1. HfTi3Si2Ge2 (Pm), at 4.5 GPa: DFT (PBEsol) first-shell Si bond distance (max.) 2.888 Å, relative change in volume ΔV/V0 -2.850 %
2. Sn2GeSi5 (Pm), +3% biaxial strain in the (100) plane: DFT (r2SCAN) first-shell Si bond distance (max.) 2.622 Å, out-of-plane strain ε⊥ for the (100) orientation -1.335 %
3. ZnSiO3 (Ibam): DFT (PBE) first-shell Si bond distance (max.) 1.641 Å
4. GeSi5 (C2/m, No. 12), +2% uniaxial strain parallel to [010]: DFT (PBEsol) first-shell Si bond distance (max.) 2.410 Å, mean ε_trans -0.441 %